Computed values

When unstrained FeSi (P213) is measured, the band gap is 0.04 eV (approximate, correlated semiconductor, low-temperature gap). At the PBEsol level, iron monosilicide (FeSi) (No. 14) (+1.6% axial strain in the [100] direction) shows a calculated VBM–CBM gap of 0.00 eV.
At the HSE06 level, CdSn2ZnO4 (Imm2) shows a calculated VBM–CBM gap of 1.36 eV.
According to r2SCAN+D4, Sr2AuP (strontium gold phosphide) (No. 160) (lattice parameters set to Ba2AuP values) has a calculated VBM–CBM gap of 0.89 eV.
At the HSE06 level, Lu2Hf2O7 (C2/m) shows a calculated VBM–CBM gap of 5.80 eV.
At the r2SCAN level, Sc2SeTe2 (No. 166) (+2.4% (0001) biaxial strain) shows a calculated VBM–CBM gap of 0.63 eV.
According to HSE06, HgScAu intermetallic (No. 63) has a calculated VBM–CBM gap of 0.00 eV.
As measured, Cu5Sn (phase not stated) at ambient pressure has a band gap of 0 eV (metallic, no gap). According to GAM, Cu5Sn intermetallic (No. 65) (at 4 GPa) has a calculated VBM–CBM gap of 0.00 eV.
In experiments on AgGaSe2 (chalcopyrite, I-42d), the band gap is 1.8 eV (298 K). At the r2SCAN level, silver gallium selenide (AgGaSe2) (No. 72) shows a calculated VBM–CBM gap of 1.48 eV.
At the AK13 level, MgCs2SiTeSe3 (No. 8) shows a calculated VBM–CBM gap of 3.29 eV.
At the r2SCAN+rVV10 level, MoPbO2 (P3m1) shows a calculated VBM–CBM gap of 0.00 eV.
According to optB88-vdW, cadmium hexafluorozirconate (CdZrF6) (No. 67) has a calculated VBM–CBM gap of 4.91 eV.
According to TASK, NpOSe (No. 129) (remark: doubtful) has a calculated VBM–CBM gap of 0.00 eV.